Computed values

| formula | system | functional | remark | isotropic ⁷⁷Se hyperfine coupling a [MHz] | axial ⁷⁷Se hyperfine coupling b (A∥ = a + 2b) [MHz] |
|---|---|---|---|---|---|
| Si-I | selenium–hydrogen complex (Se_Si–Hᵢ), charge 0, spin 1/2, about C3v symmetry, nucleus: Se with 3 Si at 2.45 Å, part of the defect, 2.45 Å from the atom with the most spin | r²SCAN on HSE06 geometries | the cell is far too small for this state; the isotropic part lacks core polarization; in a test radical the isotropic part was over 25% off the all-electron value | 803 | 19.9 |